| Formula | Case | Method | Remark | Surface energy γ [J m⁻²] |
|---|---|---|---|---|
| rock-salt TiN(001) surface | slab thickness = 8.4 Å | PBE | doubtful: it includes the strain energy of another functional's geometry | 1.2 |